Q: What does transition-state theory on rev-vdW-DF2//r2SCAN+rVV10 give for tricarbonyl(trimethylenemethane)ruthenium adsorbed on a full inhibitor layer of bis(dimethylamino)dimethylsilane (bound by SiMe2(NMe2)2 → SiC6H17N2* + ½ H2; 0.7 per nm²) on bare Co(0001) (1.47 nm² cell, gas at 10 Pa) (remark: not checked against measurements; with estimated vibrations)?
A: The log10 of the equilibrium fractional coverage by the intact molecule, ignoring reactions (250 °C) is 0.0.

Task: estimate the transition-state theory on rev-vdW-DF2//r2SCAN+rVV10 result for bis(ethylcyclopentadienyl)ruthenium adsorbed on a full inhibitor layer of butanoic acid (bound by nPrCOOH → C4H7O2* + ½ H2; 6.3 per nm²), less one molecule per cell, on bare ruthenium(0001) (1.57 nm² supercell, gas pressure 10 Pa) (remark: not checked against measurements; with estimated vibrations).
Answer: log10 of the equilibrium fractional coverage by the intact molecule, ignoring reactions (250 °C) -11.0

Q: What does transition-state theory on optB88-vdW//r2SCAN+rVV10 give for tricarbonyl(trimethylenemethane)ruthenium adsorbed on a full inhibitor layer of acetylacetone (enol) (bound by Hacac + OH* → C5H7O2* + H2O; 3.6 per nm²), less one molecule per cell, on a-Al2O3 with a surface OH coverage of 7.2 per nm² (1.11 nm² supercell, gas pressure 10 Pa) (remark: not checked against measurements; one patch of a glass that a learned potential made; the slab has a lower form; with estimated vibrations)?
A: The log10 of the equilibrium fractional coverage by the intact molecule, ignoring reactions (250 °C) is -8.6.

Q: What does transition-state theory on optB88-vdW//r2SCAN+rVV10 give for bis(ethylcyclopentadienyl)ruthenium adsorbed on a full inhibitor layer of butylphosphonic acid (bound by BuPO3H2 → PC4H10O3* + ½ H2; 5.6 per nm²), less one molecule per cell, on bare TiN(100) surface (1.78 nm² supercell, gas pressure 10 Pa) (remark: not checked against measurements; with estimated vibrations)?
A: The log10 of the equilibrium fractional coverage by the intact molecule, ignoring reactions (250 °C) is -7.5.

Q: What does transition-state theory on rev-vdW-DF2//r2SCAN+rVV10 give for pentakis(dimethylamido)tantalum adsorbed on a full inhibitor layer of acetic acid (bound by AcOH + OH* → C2H3O2* + H2O; 0.7 per nm²) on methylated amorphous SiO2 (a model of SiOCH), with 2.8 Si-CH3 and 1.4 OH per nm² (1.45 nm² cell, gas at 10 Pa) (remark: not checked against measurements; one patch of a glass that a learned potential made; the slab may have a lower form; with estimated vibrations)?
A: The log10 of the equilibrium fractional coverage by the intact molecule, ignoring reactions (250 °C) is -11.2.

Task: estimate the transition-state theory on optB88-vdW//r2SCAN+rVV10 result for HfCl4 adsorbed on bare TiC(100) surface (1.21 nm² supercell, gas pressure 10 Pa) (remark: not checked against measurements).
Answer: log10 of the equilibrium fractional coverage by the intact molecule, ignoring reactions (250 °C) 0.0

Q: What does transition-state theory on optB88-vdW//r2SCAN+rVV10 give for tricarbonyl(trimethylenemethane)ruthenium adsorbed on a full inhibitor layer of aniline (bound by aniline + OH* → C6H6N* + H2O; 3.9 per nm²), less one molecule per cell, on a-Ta2O5 with a surface OH coverage of 4.7 per nm² (1.27 nm² supercell, gas pressure 10 Pa) (remark: not checked against measurements; one patch of a glass that a learned potential made; the slab has a lower form; with estimated vibrations)?
A: The log10 of the equilibrium fractional coverage by the intact molecule, ignoring reactions (250 °C) is -7.0.

Q: What does transition-state theory on rev-vdW-DF2//r2SCAN+rVV10 give for benzaldehyde adsorbed on amorphous Si3N4 film surface with NH2 and NH site densities of 4.3 and 4.3 nm⁻², respectively (1.16 nm² supercell, gas pressure 10 Pa) (remark: not checked against measurements; one patch of a glass that a learned potential made; the slab has a lower form)?
A: The log10 of the equilibrium fractional coverage by the intact molecule, ignoring reactions (250 °C) is -7.0.

Q: What does transition-state theory on r2SCAN+rVV10 give for WCl5 adsorbed on a-HfO2 with a surface OH coverage of 6.7 per nm² (1.19 nm² supercell, gas pressure 10 Pa) (remark: not checked against measurements; includes a rearrangement of the surface; one patch of a glass that a learned potential made)?
A: The log10 of the equilibrium fractional coverage by the intact molecule, ignoring reactions (250 °C) is 0.0.

Q: What does transition-state theory on r2SCAN+rVV10 give for pentakis(dimethylamido)tantalum adsorbed on a full inhibitor layer of butanethiol (bound by BuSH → C4H9* + S* + ½ H2; 2.7 per nm²), less one molecule per cell, on bare W(110) (1.48 nm² cell, gas at 10 Pa) (remark: not checked against measurements; the inhibitors move aside, over an unknown barrier; with estimated vibrations)?
A: The log10 of the equilibrium fractional coverage by the intact molecule, ignoring reactions (250 °C) is -4.8.

Task: estimate the transition-state theory on optB88-vdW//r2SCAN+rVV10 result for HfCl4 adsorbed on a full inhibitor layer of butanethiol (bound by BuSH → C4H9S* + H*; 5.1 per nm²), less one molecule per cell, on bare C54 TiSi2(001) surface (1.57 nm² supercell, gas pressure 10 Pa) (remark: not checked against measurements; it binds more strongly between the inhibitors; rates may be too high at low temperature; the slab has a lower form; with estimated vibrations).
Answer: log10 of the equilibrium fractional coverage by the intact molecule, ignoring reactions (250 °C) -7.6

Q: What does transition-state theory on HSE06-D3(BJ)//r2SCAN+rVV10 give for (1-ethyl-1,4-cyclohexadiene)(ethylbenzene)ruthenium adsorbed on Cu2O(100) surface bearing 5.6 bridging OH groups per nm², representing the native oxide of copper (1.43 nm² supercell, gas pressure 10 Pa) (remark: not checked against measurements; crowded by its periodic images)?
A: The log10 of the equilibrium fractional coverage by the intact molecule, ignoring reactions (250 °C) is -2.6.

Task: estimate the transition-state theory on rev-vdW-DF2//r2SCAN+rVV10 result for bis(ethylcyclopentadienyl)ruthenium adsorbed on a full inhibitor layer of 1-octanethiol (bound by OctSH → C8H17S* + ½ H2; 6.1 per nm²), less one molecule per cell, on bare copper(111) (1.48 nm² supercell, gas pressure 10 Pa) (remark: not checked against measurements; with estimated vibrations).
Answer: log10 of the equilibrium fractional coverage by the intact molecule, ignoring reactions (250 °C) -9.6

Task: estimate the transition-state theory on rev-vdW-DF2//r2SCAN+rVV10 result for bis(ethylcyclopentadienyl)ruthenium adsorbed on a full inhibitor layer of 3-hexyne (bound by hexyne + H* → C6H11*; 3.0 per nm²) on hydroxylated monoclinic ZrO2(-111) with 4.5 bridging OH nm⁻² (1.33 nm² supercell, gas pressure 10 Pa) (remark: not checked against measurements; with estimated vibrations).
Answer: log10 of the equilibrium fractional coverage by the intact molecule, ignoring reactions (250 °C) -9.0

Task: estimate the transition-state theory on r2SCAN+rVV10 result for trimethoxy(propyl)silane adsorbed on OH-terminated a-MoO3 (4.1 OH/nm²) as a model for molybdenum native oxide (1.46 nm² supercell, gas pressure 10 Pa) (remark: not checked against measurements; one patch of a glass that a learned potential made).
Answer: log10 of the equilibrium fractional coverage by the intact molecule, ignoring reactions (250 °C) -5.7

Task: estimate the transition-state theory on r2SCAN+rVV10 result for (benzene)(1,3-cyclohexadiene)ruthenium adsorbed on a-TiO2 with a surface OH coverage of 4.1 per nm² (1.46 nm² supercell, gas pressure 10 Pa) (remark: not checked against measurements; one patch of a glass that a learned potential made).
Answer: log10 of the equilibrium fractional coverage by the intact molecule, ignoring reactions (250 °C) -4.1

Task: estimate the transition-state theory on rev-vdW-DF2//r2SCAN+rVV10 result for bis(ethylbenzene)molybdenum adsorbed on a full inhibitor layer of trimethoxy(propyl)silane (bound by Si(nPr)(OMe)3 → SiC5H13O2* + CH2O* + ½ H2; 2.0 per nm²) on bare Mo(110) (1.54 nm² cell, gas at 10 Pa) (remark: not checked against measurements; with estimated vibrations).
Answer: log10 of the equilibrium fractional coverage by the intact molecule, ignoring reactions (250 °C) -8.3

Q: What does transition-state theory on rev-vdW-DF2//r2SCAN+rVV10 give for H2 adsorbed on NH2/NH3-terminated AlN(0001) (75%/25% of top-layer Al sites) after N-H* + MoO2Cl2 → N-MoO2Cl* + HCl (1.00 nm² supercell, gas pressure 10 Pa) (remark: not checked against measurements; the polar slab has an unscreened field; the precursor's own reaction is doubtful; the reference surface relaxed to a lower form)?
A: The log10 of the equilibrium fractional coverage by the intact molecule, ignoring reactions (250 °C) is -7.4.